Calculated properties

| formula | space group | system | theory | remark | result | experiment |
|---|---|---|---|---|---|---|
| Ta8CN7 | Fm-3m | (111) slab, outermost layer 4 N, subsurface 4 Ta | r2SCAN meta-GGA | - | work function φ 5.47 eV | - |
| Ag2HgGeTe2S2 | C2 | Hg-site vacancy (V_Hg), in the growth that favours it most | r2SCAN+rVV10 with HSE06 band edges | - | E_f(q = 0, EF = E_VBM) 0.94 eV; E_f(q = -1, EF = E_VBM) 1.73 eV; E_f(q = -2, EF = E_VBM) 2.09 eV | - |
| Sb2Te3 | C2/m | (001) slab, outermost layer 2 Te, subsurface Sb, from the bulk band edges | r2SCAN+rVV10 | - | electron affinity (EA) 4.57 eV | - |
| hexagonal GaTe | P63/mmc | I on Te's site | r2SCAN+rVV10 with HSE06 band edges | further charges may be stable | ZPL for capture of a valence-band hole (initial charge state -1) 0.59 eV; Franck-Condon shift dFC for capture of a hole by a center of charge -1 0.44 eV; mean phonon energy ħω for hole capture at q = -1 12 meV; lower limit of the Huang-Rhys parameter for hole capture at q = -1 35.1; classical hole capture barrier (q = -1) 0.01 eV | - |
| chalcopyrite CdSiSb2 | - | In-for-Cd substitution (In_Cd) | HSE06 hybrid DFT | - | (+/0) defect level above the top of the valence band 0.94 eV; (+/0) defect level below the bottom of the conduction band 0.00 eV | - |
| Ti3Te5 | P-1 | (01-1) slab, outermost layer half a plane of Ti, subsurface 5 Te, Ti and 3 Ti | r2SCAN+rVV10 | - | work function φ 4.28 eV | - |
| diamond cubic Si | - | vacancy-Li pair (V_Si–Li_i) | HSE06 hybrid DFT | the atom fills the vacancy | M_tot (q = -2) 1 Bohr magnetons | - |
| Pt6Si5 | P2_1/m | (100) slab, outermost layer Pt, subsurface Si and Pt | r2SCAN meta-GGA | - | mean of the two principal surface stresses (tension positive) 0.8 N/m | - |
| calciborite (CaB2O4) | Pccn | - | r2SCAN meta-GGA | - | energy above the convex hull 0.0 meV/atom; cohesive energy (E_coh) 6.62 eV per atom; crystallographic density Dx 2.88 g/cc | density = 2.88 g/cm³ (calciborite) |
| AsP5 | Cm | interstitial H | r2SCAN+rVV10 with HSE06 band edges | - | (+/-) defect level above the top of the valence band 0.42 eV; (+/-) defect level below the bottom of the conduction band 0.36 eV | - |
| Ag1.917Cu1.083AsS4 | Pmn2_1 | random mixed crystal | r2SCAN meta-GGA | - | mean Cu–S NN distance 2.31 Å; mean Ag–S NN distance 2.54 Å | - |
| Sr2Mn(PO4)(P2O7) | P2_1/c | (010) slab, outermost layer Sr (out of SrMnPO3), subsurface O, O (out of PO3), O, PO2 (out of PO3), MnPO (out of SrMnPO) and 2 O, from the bulk band edges | HSE06 hybrid DFT | - | VBM depth below vacuum 7.48 eV | - |